compound  case  theory  remark  H − H(separated reactants) at 298 K [kJ/mol]
reactant complex of the gas-phase silylation Hf(N(CH3)2)4 + SiH2Cl2 → Hf(N(CH3)2)3(SiHCl2) + HN(CH3)2  spin singlet  ωB97M-V//ωB97X-D3(BJ)  not checked against measurements  -56.3
product complex of the gas-phase ligand exchange Hf(N(CH3)2)3Cp + Al(CH3)3 → Hf(N(CH3)2)2(CH3)Cp + Al(N(CH3)2)(CH3)2  spin singlet  r2SCAN-D4//ωB97X-D3(BJ)  not checked against measurements  -121.7
post-reaction complex of the ligand exchange SiF₄ + AlI₃ → SiF₃I + AlFI₂ in the gas phase  spin singlet  r2SCAN-D4//ωB97X-D3(BJ)  not checked against measurements  8.7
reactant complex (RC) of the protolysis CuCl(g) + CH₃CH₂OH(g) → Cu(CH₃CH₂O)(g) + HCl(g)  spin singlet  ωB97M-V//ωB97X-D3(BJ)  not checked against measurements  -121.2
reactant complex of the gas-phase abstraction Ir(EtCp)(CO)2 + O → Ir(cyclo[C(CHCH3)CHCHCHCH])(CO)2 + OH  triplet state  r2SCAN-D4//ωB97X-D3(BJ)  not checked against measurements  -78.2
the reactant complex of the gas-phase ligand exchange Nb(CH3)3Cl2 + BH3 → NbH(CH3)2Cl2 + BH2CH3  singlet  ωB97M-V//ωB97X-D3(BJ)  not checked against measurements  -83.6
reactant complex (RC) of the protolysis Ta(NH₂)₃F₂(g) + NH₃(g) → Ta(NH₂)₄F(g) + HF(g)  spin singlet  ωB97M-V//ωB97X-D3(BJ)  not checked against measurements  -57.8
product complex of the gas-phase ligand exchange SiH(N(CH3)2)3 + Al(CH3)3 → SiH(CH3)(N(CH3)2)2 + Al(N(CH3)2)(CH3)2  spin singlet  ωB97M-V//ωB97X-D3(BJ)  not checked against measurements  -116.9
reactant-side complex along the gas-phase abstraction path from VCl₄ + SiCl₃ to VCl₃ + SiCl₄  triplet state  PW6B95-D3(BJ)//ωB97X-D3(BJ)  not checked against measurements  -13.8
the reactant complex of the gas-phase ligand exchange Sn(CH3)2Cl2 + Al(CH3)3 → Sn(CH3)3Cl + Al(CH3)2Cl  singlet  PW6B95-D3(BJ)//ωB97X-D3(BJ)  not checked against measurements  -47.3
the reactant complex of the gas-phase ligand exchange Ti(N(CH3)2)2Cl2 + Al(CH3)3 → Ti(N(CH3)2)(CH3)Cl2 + Al(N(CH3)2)(CH3)2  singlet  r2SCAN-D4//ωB97X-D3(BJ)  not checked against measurements  -70.3
post-reaction complex of the ligand exchange WO(C₂H₅)F₃ + Zn(C₂H₅)₂ → WO(C₂H₅)₂F₂ + Zn(C₂H₅)F in the gas phase  spin singlet  PW6B95-D3(BJ)//ωB97X-D3(BJ)  not checked against measurements  -75.4
reactant complex of the gas-phase ligand exchange Pt(CH3)2(cod) + Al(CH3)2Cl → Pt(CH3)(cod)Cl + Al(CH3)3  singlet; cod: 1,5-cyclooctadiene  PBE0-D3(BJ)//ωB97X-D3(BJ)  not checked against measurements  -62.8
an intermediate of the gas-phase oxidative addition Rh(EtCp) + H2S → RhH(EtCp)(SH)  triplet, with both the old and the new bonds  ωB97M-V//ωB97X-D3(BJ)  not checked against measurements  -82.2
reactant-side complex on the gas-phase potential energy surface for Mo(CO)₅ + SiH(OSiH₃)₃ → MoH(Si(OSiH₃)₃)(CO)₅  singlet; second reactant: a molecular model of a hydride; surface modeled: silica  PW6B95-D3(BJ)//ωB97X-D3(BJ)  not checked against measurements  -86.7
gas-phase Al(C₂H₅)₃ + NH₂ abstraction product complex before separation into Al(C₂H₄)(C₂H₅)₂ and NH₃  doublet state  PBE0-D3(BJ)//ωB97X-D3(BJ)  not checked against measurements  -162.3